Simulation summary

- LaScNi2Sn2 (P-3m1): SCAN D(E) averaged from about 0.2 eV below to about 0.2 eV above EF 0.405 states/eV per atom
- L10 TaIr: AM05 D(E) averaged from about 0.2 eV below to about 0.2 eV above EF 0.717 states/eV per atom, average Fermi velocity 6.501 10⁵ m/s, G_VRH 123.9 GPa, E_Hill 327.3 GPa, single-crystal elastic constant C11 499.4 GPa, single-crystal elastic constant C12 167.7 GPa
- tetragonal Ti₃WAu₂ (P4/mmm, no. 123): GGA-PBEsol D(E) averaged from about 0.2 eV below to about 0.2 eV above EF 1.003 states/eV per atom, spin polarization near EF 6.91 %, G_VRH 50.04 GPa, E_Hill 136.6 GPa, single-crystal elastic constant C11 232.2 GPa, single-crystal elastic constant C12 138.4 GPa
- tetragonal LaCuAl₃ (I4mm, no. 107): HISS D(E) averaged from about 0.2 eV below to about 0.2 eV above EF 0.212 states/eV per atom
- monoclinic Ta₂Nb₇ (C2/m, no. 12), ε_biax = +2% in the (100) plane: r²SCAN+SOC D(E) averaged from about 0.2 eV below to about 0.2 eV above EF 1.362 states/eV per atom
- orthorhombic VWIrPt (Pmmm, no. 47), same cell size and shape as VWIrNi: vdW-DF-cx D(E) averaged from about 0.2 eV below to about 0.2 eV above EF 0.486 states/eV per atom, average Fermi velocity 6.235 10⁵ m/s
- CV2 (P-3m1), -2.4% uniaxial strain along [11-20]: HISS D(E) averaged from about 0.2 eV below to about 0.2 eV above EF 0.185 states/eV per atom, energy difference ΔE with respect to the unstrained lattice 1.454 meV per atom, uniaxial normal stress (compression negative) -8.147 GPa
- orthorhombic MnCo (Pmma, no. 51), ε_biax = +1% in the (001) plane: WC D(E) averaged from about 0.2 eV below to about 0.2 eV above EF 1.027 states/eV per atom, average Fermi velocity 2.718 10⁵ m/s